1. tetragonal Zr₂ZnSb₃ [P-4m2, tetragonal]: r²SCAN mass density 7.51 g/cm3, energy relative to the most stable decomposition products 5 meV/atom, crystal binding energy relative to isolated atoms 4.01 eV/atom, total DOS at the Fermi energy 0.47 per eV per atom
2. tetragonal SrIr₄Ge₂ [P4₂/mnm, tetragonal]: r²SCAN formation energy from the elements -0.4 eV/atom